Calculated properties

Compound  Space group  Case  Theory  Remark  Result
Ga2S2Te  I41md  Cu substituting for Ga, 1 in 16  DFT (r2SCAN)  -  net spin moment of the cell 2 μB; largest spin moment on one atom 0.399 μB
L21 MnPd2In(110) surface  -  film thickness 4.5 Å  hybrid DFT (HSE06)  doubtful: it includes the strain energy of another functional's geometry  surface energy 1.1 J/m²